Computed values

At the HSE06 ΔSCF on r2SCAN+rVV10 geometries level, a surface O atom (bonded to H and Hf, and to Zn of the adsorbate; 0.2 Å below the adsorbate-free surface's top heavy atom) beside the adsorbed product of the step O-H* + ZnEt2 → O-ZnEt* + C2H6 on hydroxylated (-111) surface of monoclinic HfO2 (2.3 terminal OH/nm², 2.3 bridging OH/nm², 2.3 H2O/nm²) (surface concentration Γ = 0.76 nm⁻²) (remark: its lab check passed, but had no case like this; the product may have lower forms) shows a core-level O 1s binding energy (from the vacuum level of the adsorbate-free surface, calibrated to one measured line) of 536.30 eV and a core-level O 1s binding-energy shift (relative to the substrate's own line) of 1.57 eV.

At the PBEsol ΔSCF on r2SCAN+rVV10 geometries level, a surface O atom (bonded to H and Si, and to Ru of the adsorbate; level with the adsorbate-free surface's top heavy atom) beside the adsorbed product of the step O-Ru(C5H5)* + O3 → O-Ru(C5H5O3)* (earlier: RuCp2 binds at O-H and loses Cp as CpH) on α-cristobalite SiO2(101) with 4.9 single silanols per nm² (coverage 0.61 per nm²) (remark: its lab check passed, but had no case like this; the product may have lower forms) shows a core-level O 1s binding energy (from the vacuum level of the adsorbate-free surface, calibrated to one measured line) of 539.00 eV and a core-level O 1s binding-energy shift (relative to the substrate's own line) of 1.06 eV.

At the PBEsol ΔSCF on r2SCAN+rVV10 geometries level, a surface O atom (bonded to H and 2 Al, and to W of the adsorbate; 0.1 Å above the adsorbate-free surface's top heavy atom) beside the adsorbed product of the step O-H* + O-WCl4* → (O)2WCl3* + HCl (earlier: WCl5 binds at O-H and loses Cl as HCl) on hydroxylated α-Al2O3(0001) (15.3 bridging OH/nm²) (surface concentration Γ = 0.73 nm⁻²) (remark: its lab check passed, but had no case like this; the product may have lower forms) shows a core-level O 1s binding energy (from the vacuum level of the adsorbate-free surface, calibrated to one measured line) of 536.51 eV and a core-level O 1s binding-energy shift (relative to the substrate's own line) of 2.17 eV.

According to r2SCAN ΔSCF on r2SCAN+rVV10 geometries, a surface O atom (bonded to 3 La, and to Si of the adsorbate; 0.1 Å below the adsorbate-free surface's top heavy atom) beside reacted SiH2I2 (split into H2ISi (on O) and I (on La)) on hydroxyl-terminated hexagonal La2O3(0001) with a surface OH density of 10.0 nm⁻² (surface concentration Γ = 0.83 nm⁻²) (remark: its lab check passed, but had no case like this; one of several forms of this termination; the surface is metastable, as it has a lower form; other products may be lower; a little less sure, as it converged slowly) has a core-level O 1s binding energy (from the vacuum level of the adsorbate-free surface, calibrated to one measured line) of 533.92 eV.

At the r2SCAN ΔSCF on r2SCAN+rVV10 geometries level, a surface O atom (bonded to 2 Zn, and to In of the adsorbate; 0.2 Å above the adsorbate-free surface's top heavy atom) beside the adsorbed product of the step O-InEt2* + H2O → O-InEt(OH)* + C2H6 (earlier: InEt3 binds at O-H and loses Et as C2H6) on hydroxylated wurtzite ZnO(0001), with 5.6 bridging OH per nm² (coverage 0.92 per nm²) (remark: its lab check passed, but had no case like this; the slab has an unscreened polarization field; the slab's own field lowers the top's lines by roughly 0.2 eV against the substrate's; the product may have lower forms) shows a core-level O 1s binding energy (from the vacuum level of the adsorbate-free surface, calibrated to one measured line) of 532.41 eV, a core-level O 1s binding-energy shift (relative to the substrate's own line) of -0.87 eV and an initial-state part of the O 1s shift (relative to the substrate's own line) of -0.83 eV.